First-principles data

| formula | space group | case | functional | result |
|---|---|---|---|---|
| Co5Ir3 | C2/c | - | DFT-r2SCAN | elastic constant (C11) 419 GPa; elastic constant (C12) 161 GPa; elastic constant (C13) 188 GPa; elastic constant (C22) 411 GPa; elastic constant (C23) 195 GPa; elastic constant (C33) 397 GPa |
| BaIrIn2 intermetallic | Cmcm | - | DFT-r2SCAN | absorption of a small sphere in water (400 to 700 nm) 20 μm²/μm³; absorption of a small sphere in water (700 to 1350 nm) 6.2 μm²/μm³ |
| TiRuRhSn intermetallic | F-43m | - | DFT-r2SCAN | colour CIELAB (L*) 76; colour CIELAB (a*) 2; colour CIELAB (b*) -5; colour CIELAB (C*) 6 |
| cesium potassium lanthanum fluoride (Cs2KLaF6) | P2_1/c | - | DFT-r2SCAN | quadrupole coupling size (K) 0.454 MHz; highest NQR line (K) 0.240 MHz; field gradient Vzz (La) 1.97 ×10²¹ V/m²; field gradient's asymmetry (La) 0.56; quadrupole coupling size (La) 9.79 MHz; highest NQR line (La) 2.03 MHz |
| ZnCoAs2O7 | P2_1/c | - | r2SCAN+U | mean electron mass 0.37 electron masses |
| Ti3Cu4Al2 | P-3m1 | - | DFT-r2SCAN | resistivity times mean free path along worst axis 39.8 ×10⁻¹⁶ Ω m² |
| CsTbBeSe3 | Cmcm | - | r2SCAN+rVV10 | electron density of states mass 0.74 m_e; effective density of conduction states at 300 K 1.6e+19 per cm³; distance to the next conduction band 0.30 eV; hole mass 0.68 m_e; hole density of states mass 1.4 m_e; effective density of valence states at 300 K 4e+19 per cm³ |
| lanthanum yttrium antimonide (LaY2Sb) | Cmcm | recoil-free γ-ray resonance absorption by antimony-121 | r2SCAN+rVV10 | isomer shift against InSb (Sb) 1.76 mm/s |
| sodium silver palladium oxide (Na2AgPdO4) | P2/m | - | DFT-r2SCAN | electron density of states mass 5.7 m_e; effective density of conduction states at 300 K 3.4e+20 per cm³; distance to the next conduction band of its spin 0.14 eV; hole mass 4.8 m_e; hole density of states mass 7.1 m_e; effective density of valence states at 300 K 4.7e+20 per cm³ |
| SrRhCu2 intermetallic | Pmmn | - | DFT-r2SCAN | mean Bader charge (Sr) 1.38 e; mean Bader charge (Rh) -0.88 e; mean Bader charge (Cu) -0.25 e |
| CuFeTeO6 | P4_2nm | - | DFT-HSE06 | theoretical band gap 1.6 eV |
| C10H9N | P2_1/c | - | r2SCAN+rVV10 | mean electron mass 2.30 electron masses |
| Rh3PtGe2 | Pmc21 | - | DFT-r2SCAN | theoretical band gap with spin-orbit coupling 0.00 eV |
| Ca2CuAu6 intermetallic | P-3m1 | - | DFT-r2SCAN | interband ε2 (0.5 eV) 84; interband ε2 (0.75 eV) 47; interband ε2 (1 eV) 32; interband ε2 (1.25 eV) 22; interband ε2 (1.5 eV) 23; interband ε2 (2 eV) 12 |
| Ti11Co4Pd9 intermetallic | Cmmm | - | DFT-r2SCAN | states at the Fermi level per eV per atom of its element (Ti 3d) 0.99; states at the Fermi level per eV per atom of its element (Co 3d) 0.38; states at the Fermi level per eV per atom of its element (Pd 4d) 0.25 |
| scandium platinum arsenide (ScPtAs) | F-43m | - | DFT-r2SCAN | mean Bader basin volume (Sc) 10.8 Å³; mean Bader basin volume (Pt) 24.3 Å³; mean Bader basin volume (As) 22.5 Å³ |